First-principles data

[r²SCAN] a-Fe0.74B0.2P0.06 (remark: a learned potential made the glass): ρ = 7.161 g/cm^3, mean coordination number = 12.0, bond length averaged over all bonds = 2.459 Å, formation energy = -0.0373 eV per atom
[r²SCAN] non-crystalline Ge0.49Se0.41Ga0.1 (remark: a learned potential made the glass): ε(0) = 19.2
[r2SCAN with HSE06's shift] non-crystalline silicon-nitrogen (78 at.% Si and 22 at.% N, mass density 2.442 g cm⁻³) (remark: a learned potential made the glass; this method failed a lab check: refractive index): optical constant n at 633 nm = 3.514
[r2SCAN with HSE06's shift] non-crystalline Se0.45Sb0.35As0.2 (remark: a learned potential made the glass; this method failed a lab check: Tauc gap, between like materials): theoretical Tauc bandgap Eg = 1.16 eV
[r2SCAN with HSE06's shift] non-crystalline Si0.4Al0.3P0.3Ox (remark: a learned potential made the glass): theoretical Tauc bandgap Eg = 7.29 eV, optical constant n at 633 nm = 1.507
[r2SCAN+rVV10] non-crystalline zirconium silicon strontium hafnium oxynitride (Zr0.54Si0.18Sr0.16Hf0.12O1.079N0.508) (remark: a learned potential made the glass): ρ = 5.419 g/cm^3, Young's modulus of elasticity = 116 GPa, average number of nearest neighbors per cation = 5.80, bond length averaged over all bonds = 2.182 Å, formation energy = -2.84 eV per atom
[r2SCAN with HSE06's shift] amorphous Ti41Sc28Hf22Al9 oxide (remark: a learned potential made the glass): theoretical Tauc bandgap Eg = 4.27 eV, optical constant n at 633 nm = 2.180
[r2SCAN with HSE06's shift] non-crystalline Al0.39Zr0.39Ga0.17Hf0.05Ox (remark: a learned potential made the glass): theoretical Tauc bandgap Eg = 5.42 eV, optical constant n at 633 nm = 1.960